PBEsol run on H-passivated Si(100)-2×1 surface made up of H–Si–Si–H dimers, band of the Ru-C stretch of CH bonded to two C and Ru (mixed with the motion of the slab's own bonds; Ru-Si stretch of Si bonded to Ru and four Si; the lower in wavenumber of 2 such; one mode per cell) at the reacting site after the step Si-H* + RuCp2 → Si-Ru(C5H5)* + CpH, 1.2 nm² supercell (remark: the product may have lower forms; less sure, as it couples to atoms that were held) finished: harmonic normal-mode frequency = 346 cm^-1
rev-vdW-DF2 run on α-cristobalite SiO2(101) with 4.9 single silanols per nm², band of the Si-O stretch of OH bonded to Si (mixed with the bend of OH bonded to Si; motion of the slab's own bonds; the lower in wavenumber of 2 such; 2 modes per cell) at the reacting site before the step O-MoCl4* + H2O → O-MoCl3(OH)* + HCl (earlier: MoCl5 binds at O-H and loses Cl as HCl), 1.6 nm² cell (remark: such values missed their lab check in r2SCAN+rVV10) finished: intensity-weighted band centre (harmonic) = 879 cm^-1